At the HSE06 on r2SCAN geometries level, an O atom (bonded to 3 In; 3.25 Å from the defect) at an O vacancy (charge 0; the missing O was bonded to 3 In and 1 Ga; nearest metals Ga at 1.8 Å, In at 2.0 Å, In at 2.3 Å, In at 2.6 Å and Ga at 3.6 Å) in amorphous InGaZnO4 (remark: such values missed their lab check; a learned potential made the glass; it may ionize in a larger cell) shows a quadrupole coupling C_Q of ¹⁷O of 4.75 MHz.